Computed values

When neutral V_Te (next to 2 Nb and 1 Re) in orthorhombic ReNbS2Te2 (Imm2, orthorhombic) (simulation box of 36 atoms) is calculated with DFT (r2SCAN), the density of states within about 0.4 eV of the Fermi level is 0.492 states/eV per atom.
We ran DFT (r2SCAN) on VGaO3 (P63/mmc) (remark: doubtful: the run may have ended in a false, metastable or unconverged electronic or spin state) and found that its density of states within about 0.2 eV of the Fermi level is 0.962 states/eV per atom and its spin polarisation near the Fermi level is 100 %.
When rhombohedral In6NP4As (R3, rhombohedral) is calculated with DFT (r2SCAN), the calculated gap between filled and empty levels is 0.077 eV.
We ran r2SCAN+rVV10 on orthorhombic SnVS4 (Imma, orthorhombic) (remark: doubtful: it includes the strain energy of another functional's geometry) and found that its formation energy is -0.8 eV per atom.